Computed values

Calculations on Pb substituting for Ge (site 4 of 12) in Ge3Si (space group R3m) (1 in 36) with hybrid DFT (HSE06) yield a computed widest band gap in the vicinity of the Fermi level of 0.956 eV and a computed occupied-unoccupied gap of 0.956 eV.